| Compound | Symmetry | Case | Method | Remark | Result |
|---|---|---|---|---|---|
| amorphous In-Ga-Zn oxide (In:Ga:Zn = 2:1:3) | - | In atom (bonded to 5 O at 2.09 to 2.18 Å) (the lower in coupling of 2 such), defect-free, quenched sample 2 | r2SCAN meta-GGA | such values missed their lab check, which had only other elements; a learned potential made the glass | quadrupole coupling C_Q of ¹¹⁵In 190 MHz; field-gradient asymmetry η 0.43 |
| the reaction MoNF* → MoF* + N* on Mo/N-terminated β-Mo2N(001) | - | - | harmonic transition-state theory on RPBE//rev-vdW-DF2 | the surface itself rearranges | log10 of the forward rate constant in s⁻¹ (200 °C) 4.0; log10 of the forward rate constant in s⁻¹ (300 °C) 5.6; log10 of the forward rate constant in s⁻¹ (400 °C) 6.7; log10 of the backward rate constant in s⁻¹ (300 °C, per site at unit coverages) 7.7 |
| SiGe (F-43m) with P on 3.7% of the Si sites (8.7×10²⁰ cm⁻³) | - | ordered alloy, periodic array of neutral dopants, at the undoped r2SCAN lattice, no spin-orbit coupling | HSE06 on r2SCAN geometries | not checked against measurements | Fermi level above the conduction band edge (undoped host with as many electrons in jellium) 0.269 eV |
| freestanding (111)-oriented ZrO2 thin film 5 cation layers thick, cut from the ferroelectric orthorhombic Pca2_1 phase | - | polar axis c, with 2 × (OH⁻ added on the positive face and H⁺ added on the negative face) per 46 Å² cell | r2SCAN+rVV10 | not checked against measurements; sensitive to the arrangement of H; the k-mesh can miss a band edge | electron affinity (from the bulk band edge, polarization's positive face) 1.38 eV; electron affinity (from the bulk band edge, polarization's negative face) 1.36 eV |
| 3C-SiC | F-43m | vacancy of C, 3C polytype, charge +1, spin 1/2, about Cs symmetry, nucleus: C with 4 Si at 1.86 to 1.90 Å, 3.57 Å from the atom with the most spin, mean of 4 alike | r2SCAN on HSE06 geometries | in a test radical the isotropic part was over 25% off the all-electron value | isotropic ¹³C hyperfine coupling a 18.8 MHz; axial ¹³C hyperfine coupling b (A∥ = a + 2b) 2.94 MHz |
| β-Si3N4 | - | tantalum replacing silicon (Ta_Si), net spin 0 μB at charge +1 and 1 μB at charge 0 | HSE06 hybrid DFT | such barriers missed their lab check, and real ones can be far lower | classical capture barrier from the configuration-coordinate curves (electron capture at charge +1) 2.00 eV; Marcus capture barrier (electron capture at charge +1) 1.28 eV; classical capture barrier from the configuration-coordinate curves (hole capture at charge 0) 1.89 eV; Marcus capture barrier (hole capture at charge 0) 1.84 eV |
| gaseous IrF3(NH2) | - | name: amidotrifluoroiridium | binary-encounter-Bethe (BEB) theory on Hartree-Fock orbitals with an ωB97M-V threshold | not checked against measurements; its ionization threshold is unsure; Hartree-Fock's electronic state may differ from DFT's | total electron-impact ionization cross section at 100 eV 9.36 Å²; total electron-impact ionization cross section at 200 eV 8.46 Å²; total electron-impact ionization cross section at 500 eV 5.53 Å²; total electron-impact ionization cross section at 1000 eV 3.50 Å² |
| CaCu5-type LaCu5 | - | (10-11) top surface, current along [-12-10], single crystal with fully diffuse surfaces | r2SCAN + a Boltzmann size-effect model | not checked against measurements; its bulk resistivity comes from a calculation that missed its lab check; the phonons aren't converged | square-wire resistivity at 295 K (5 nm wide) 59.8 μΩ cm; square-wire resistivity at 295 K (10 nm wide) 46.8 μΩ cm; square-wire resistivity at 295 K (20 nm wide) 40.1 μΩ cm |
| N on O's site in amorphous In-Zn oxide (In:Zn = 1:5) | - | at an O site originally bonded to Zn at 1.94 Å, Zn at 1.96 Å, Zn at 1.96 Å, Zn at 2.03 Å | DD-PBE0 | a learned potential made the glass; not checked against measurements, and a related check on crystals missed; a single hole may be bound too weakly; one site in one model | transition level below conduction band (+1/0) 1.09 eV; transition level below conduction band (0/-1) 1.15 eV; transition level above valence band (+1/0) 1.81 eV; transition level above valence band (0/-1) 1.75 eV |
| the reaction Mo(PhEt)2* → Mo(cyclo[C(CHCH3)CHCHCHCHCH])(PhEt)* + H* on Mo(110) precovered with 0.6 PhEt per nm² | - | 1.75 nm² cell, PhEt: ethylbenzene | rev-vdW-DF2 | - | C-H distance in the transition state (breaking bond) 1.46 Å; magnitude of the transition state's imaginary frequency (rigid slab) 877 cm-1; net Bader charge on the adsorbate in the transition state -0.89 e; zero-point correction to the forward barrier -0.14 eV |
| gas-phase dissociative electron attachment e⁻ + Pt(MeCp)Me → PtMe⁻ + MeCp | - | - | B2GP-PLYP-D3(BJ)//ωB97X-D3(BJ) | not checked against measurements; a ground state's spin is unsure | thermochemical threshold energy at 0 K 1.15 eV |
| dehydrated amorphous SiO2 surface exposing strained silicon atoms and bearing 1.4 free OH groups per square nanometer | - | intact adsorbed SiMe3(OEt), coverage 0.69 per nm² | r2SCAN on r2SCAN+rVV10 geometries | one small patch, and a learned potential made the glass; the surface is metastable, as it has a lower form | shift of the vacuum level by the adsorbate (relative to the adsorbate-free surface) -1.18 eV |
| PF3⁻ formation via the gas-phase ion-pair process Au(PF3) + e → PF3⁻ + Au⁺ + e | - | - | ωB97M-V//ωB97X-D3(BJ) | not checked against measurements; unsure, as CCSD(T) disagrees | thermochemical threshold energy at 0 K 9.89 eV |
| CH3NCH adsorbed on Si-terminated CoSi2(111) | - | - | rev-vdW-DF2 | this method missed its lab check | formation energy (against CH4(g), NH3(g) and H2(g)) 1.89 eV |
| the reaction Ni(Cp)* → Ni(cyclo[CCHCHCHCH])* + H* on Ni(111) | - | - | rev-vdW-DF2 | this method puts whole depositions too far uphill | reaction energy (each species adsorbed separately) 0.02 eV |
| Cu | Fm-3m | (111) cleavage with Al replacing Cu atoms at the fracture plane, 4.52 Al per nm² or 1 per 4 primitive cells of the plane, neutral cell, cut between atomic planes 2.06 Å apart | PBEsol on rescaled r2SCAN geometries | the same calculation in r2SCAN missed its lab check | change in the relaxed work of separation per Al atom (its segregation energy from the crystal to the new surface, negative if it embrittles) -0.25 eV; relative change in the relaxed work of separation (from the pure crystal's) -5.4 % |